B3LYP-D4/C-PCM with no outer waters run on [Pd(C2H4NO2)(OH)(H2O)] in water, square planar, singlet, ligand bound by 1 amine N and 1 carboxyl O; ligand, in any protonation state: glycinate finished: Pd–N coordination bond length for the ligand's amine group = 2.023 angstrom, palladium–carboxyl oxygen bond length = 2.042 angstrom, Pd–O distance to the hydroxido ligand = 1.986 angstrom, palladium–water bond length = 2.111 angstrom
r²SCAN+rVV10//rev-vdW-DF2 run on Al(CH3)Cl* dissociation to Al(CH3)* + Cl* at the (100) surface of rhodium (remark: the same calculation in rev-vdW-DF2 missed its lab check; the path may rise further; only an estimate, as no saddle converged) finished: energy barrier for the surface reaction from the adsorbed initial state = 0.36 eV